Simulation summary

| Compound | Space group | System | Functional | Calculated E_g (direct) [eV] |
|---|---|---|---|---|
| Hf3S2SeTe3 | R3 | sheet, 1 layer | HSE06+D3(BJ) | 1.265 |
| (110)-oriented zinc-blende BePo surface | - | 12.3 Å thick film | HSE06 | 2.480 |